{"formula": "L12 HfAl3", "case": "(111) surface plane, film 7.0 angstroms in thickness", "xc": "PBE", "calculated band gap [eV]": 0.00, "experiment": "bulk HfAl3 (I4/mmm): band gap = 0 eV (metallic, no gap)"}